Calculated properties

La3ZnAlS7 in P63, Mg on Al's site, in the growth that favours it most by r2SCAN with HSE06 band edges → E_form at the VBM (q = +1) 1.51 eV, E_form at the VBM (q = 0) 1.97 eV, E_form at the VBM (q = -1) 2.46 eV
AgMgAsO4 in I-4, #82, Mo atom occupying an As lattice site, in equilibrium with the phases into which the crystal would decompose by r2SCAN with HSE06 band edges (remark: further charges may be stable) → E_form at the VBM (q = +1) -1.00 eV
clinosafflorite (CoAs2), interstitial H atom, in the growth that favours it most by r2SCAN with HSE06 band edges → E_form at the VBM (q = +1) 1.23 eV, E_form at the VBM (q = 0) 1.50 eV
Ca2Al2O5 in Fmmm, Al on Ca's site, in the growth that favours it most by r2SCAN with HSE06 band edges (remark: further charges may be stable) → E_form at the VBM (q = +1) -1.69 eV, E_form at the VBM (q = -1) 7.13 eV, E_form at the VBM (q = -2) 12.25 eV
SrTiO3 in Imma, #74, Li atom occupying a Sr lattice site, in the growth that favours it most by r2SCAN with HSE06 band edges (remark: By its imaginary polar vibration the perfect crystal would distort at 0 K, and these numbers are for the undistorted form) → E_form at the VBM (q = +1) 1.80 eV, E_form at the VBM (q = -1) 2.80 eV
Cd2SnGeP4 in I-4, Er on Cd's site, site 2c at 0 0.5 0.25, in the growth that favours it most by r2SCAN with HSE06 band edges → E_form at the VBM (q = +1) 0.75 eV, E_form at the VBM (q = 0) 2.13 eV, E_form at the VBM (q = -1) 4.07 eV
Ga4GeSb2Te in I-42m, C on Sb's site, in the growth that favours it most by r2SCAN+rVV10 with HSE06 band edges → E_form at the VBM (q = 0) 2.19 eV, E_form at the VBM (q = -1) 2.21 eV
NASICON-type NaHf2(AsO4)3, Mo atom occupying an As lattice site, in the growth that favours it most by r2SCAN with HSE06 band edges → E_form at the VBM (q = +1) -2.85 eV, E_form at the VBM (q = 0) 1.26 eV, E_form at the VBM (q = -1) 6.28 eV